crystal  space group  system  method  remark  result
Fe3Cu3Al2  R-3m, No. 166  -  GGA-PBEsol  -  formation energy per atom 0.0 eV atom⁻¹
Co4NiPt3B4  Amm2, No. 38  -  GGA-PBEsol  -  formation energy per atom -0.1 eV atom⁻¹
Ga2AlSbAs2  Imm2, No. 44  -  GGA-PBE  -  volume per atom 26 Å^3/atom
Fe3CoNi2  C2/m, No. 12  -  MEAM (force field)  doubtful: it relaxed to a cell whose proportions differ from the given one's by over 8%; without LO-TO splitting  ω_max(Γ) 275 cm-1
W  Im-3m  (111) surface, 7.3 Å film  GGA-PBEsol  -  density of states N(E) averaged over approximately EF ± 0.2 eV 0.875 states/eV per atom
In2Ga4AlSb7  R3m, No. 160  -  WC  doubtful: it includes the strain energy of another functional's geometry  formation energy per atom -0.1 eV atom⁻¹
ordered Sc0.5In0.5N(110)  P4/mmm, No. 123  4.6-Å-thick slab  r2SCAN+D3(BJ)-ATM  -  surface energy σ 1.3 J/m^2
GeSe2 (germanium diselenide)  I-42d, No. 122  (110) surface, 10.7-Å-thick slab  LDA  -  electron affinity 4.8 eV